Calculated properties

crystal; symmetry; functional; theoretical band gap [eV]
ScZnPO; P4/nmm, tetragonal; r2SCAN0; 2.46